| formula | case | method | remark | log10 of the uptake rate on W(110) over that on Si3N4 (250 °C) | log10 of the uptake rate on W(110) over that on Si3N4 (400 °C) |
|---|---|---|---|---|---|
| bare W(110) surface versus an amorphous Si3N4 surface with 4.3 NH2 per nm² and 4.3 NH per nm² | initial uptake of MoCl5 after the inhibitor N,N-dimethylaniline (100 Pa; a full layer wherever it stays), gas-phase precursor at a pressure of 10 Pa | transition-state theory on r2SCAN+rVV10 (no better than guessing on published processes) | this method missed its lab check on sticking probabilities; first steps on ideal surfaces, not a film's selectivity; one patch of a glass that a learned potential made; the slab has a lower form; this approach missed its lab check on selectivity; uptake on Si3N4 may be too high; uptake on W(110) may be too high | 0.0 | 0.1 |